Computed values

Ba3HfZrO7 (Cmcm); GGA-PBEsol; excess enthalpy over a mechanical mixture of I4/mmm Ba3Hf2O7 and I4/mmm Ba3Zr2O7 -0.167 meV atom⁻¹